Computed values

Crystal, Symmetry, Functional, Result
KPrSiS4, "P21, no. 4", r2SCAN+rVV10 shifted to the HSE06 gap, "refractive index approximately perpendicular to (001) at a wavelength of 589 nm 2.21; n (E ∥ b, λ = 589 nm) 2.24; n(589 nm) at 8° from the a axis 2.30"
zirconium zinc germanide (ZrZnGe), "I4/mmm, no. 139", r2SCAN meta-GGA, 4d orbital population per Zr atom (occupied states) 3.4; centroid of the occupied Zr 4d PDOS (E_F = 0) -2.69 eV; 3d orbital population per Zn atom (occupied states) 9.9; centroid of the occupied Zn 3d PDOS (E_F = 0) -8.13 eV; 4s orbital population per Ge atom (occupied states) 1.4; centroid of the occupied Ge 4s PDOS (E_F = 0) -9.52 eV